Compound; Space group; Case; Functional; Remark; Result
SiC; F-43m; Ge solute atom at an Si lattice site, coherent TB on (111),, rotation twin, q = 0; r²SCAN; -; "Bader charge of Ge (on the site nearest the fault plane) 1.54 e; distance from Ge to its nearest atom (on the site nearest the fault plane) 1.957 Å; Bader charge of Ge (far from the fault) 1.54 e; distance from Ge to its nearest atom (far from the fault) 1.956 Å; relaxation volume (far from the fault) 3.0 Å³"
bare Ge(100), with buckled dimers (p(2×2)); -; "surface Ge atom (bonded to 3 Ge, and to C of the adsorbate; 0.4 Å below the adsorbate-free surface's top heavy atom) beside reacted AlMe2Cl (split into CH3AlCl (on Ge) and CH3 (on Ge)), coverage 0.78 per nm²"; r2SCAN on r2SCAN+rVV10 geometries; other products may be lower; "Bader charge of Ge (ground state) 0.43 e; Bader charge of Ge (with the core hole, counting its charge) 0.11 e"
α-Al2O3; R-3c; Ge on Al's site next to interstitial O, charge -1, atom: Ge with 7 O at 1.86 to 2.27 Å, part of the defect; r²SCAN; -; Bader charge of Ge (ground state) 2.46 e
rutile GeO2; P4_2/mnm; H_i defect, charge +1, atom: Ge with 6 O at 1.83 to 2.01 Å, 2.4 Å from the defect; r²SCAN; -; "Bader charge of Ge (ground state) 2.58 e; change in the Bader charge of Ge (from the perfect crystal) 0.00 e"
an extra Ge atom in amorphous WN; -; relaxed from the largest voids, mean over sites; r²SCAN; a learned potential made the glass; "Bader charge of Ge (at rest) 0.47 e; Bader volume of Ge (at rest) 14.0 Å³; magnetic moment of Ge (at rest) 0.0 μB; distance from Ge to its nearest atom (at rest) 2.14 Å"
Ru; Fm-3m; Ge_Ru at the (111) intrinsic stacking fault; r2SCAN (VASP); -; "Bader charge of Ge (on the site nearest the fault plane) 0.2 e; shortest Ge-Ru distance (on the site nearest the fault plane) 2.677 Å; displacement of Ge off its site (on the site nearest the fault plane) 0.07 Å; Bader charge of Ge (far from the fault) 0.2 e; shortest Ge-Ru distance (far from the fault) 2.718 Å; displacement of Ge off its site (far from the fault) 0.00 Å"
Au; Fm-3m; Ge_Au at the (111) intrinsic stacking fault; r2SCAN (VASP); -; "Bader charge of Ge (on the site nearest the fault plane) 0.5 e; shortest Ge-Au distance (on the site nearest the fault plane) 2.914 Å; displacement of Ge off its site (on the site nearest the fault plane) 0.00 Å; Bader charge of Ge (far from the fault) 0.5 e; shortest Ge-Au distance (far from the fault) 2.908 Å; displacement of Ge off its site (far from the fault) 0.00 Å"